{"compound": "NaSr3N", "space_group": "P6_3/mmc, No. 194", "method": "r2SCAN", "phonon-limited resistivity at 300 K along the best direction [μΩ cm]": 11.94}
{"compound": "NaTaWS4", "space_group": "Pmma, No. 51", "method": "r2SCAN", "density [g/cm³]": 6.31, "energy above competing phases [meV/atom]": -6, "cohesive energy [eV/atom]": 5.33}